We ran DFT (PBEsol) on V_Co⁰ (next to 4 Al and 4 Ga) in Co₃Ga₂Al in P4/mmm (24-site supercell) and found that its average outward relaxation of the first-neighbor shell around the defect is -0.062 Å and its largest displacement magnitude among host-lattice atoms is 0.075 Å. When the Ca₂Ni (010) surface in Pnma (9.9 Å thick) is calculated with DFT (PBEsol), the DOS near E_F (about ±0.2 eV) is 0.844 states/eV per atom. When a neutral Zn vacancy (site 2 of 2) in Cd5Zn2S7 in Cm (28-atom cell, from the pure elements) is calculated with PET-OMat-S+D3(BJ) (machine-learned potential), the energy of formation is 4.14 eV. We ran HSE12 on the Al₂S₃ (100) surface in C2/m (7.4 Å thick) and found that its calculated direct band gap is 3.129 eV. Experimentally, bulk Al2S3 (α, P61) has a band gap of 4.1 eV (300 K). When Fe₃Si₄ in C2/m is calculated with DFT (PBEsol), the magnetization M is 0.12 μB per atom. When La₃Sc₃As₂S in Cm is calculated with DFT (PBEsol), the heat of formation is -1.09 eV atom⁻¹. We ran r2SCAN meta-GGA on V_Fe⁰ in LiLa₂FeO₆ in R3̄ (40-atom cell, μ_i = μ_i(pure element)) (remark: not the ground state) and found that its energy of formation is 10.64 eV. We ran r2SCAN+SOC on Ir7Rh3 in P-1 and found that its DOS near E_F (about ±0.4 eV) is 1.022 states/eV per atom.